LDA run on nickel bismuthide [P6_3/mmc], same cell size and shape as NiSb finished: magnetic moment per atom = 0.00 μB per atom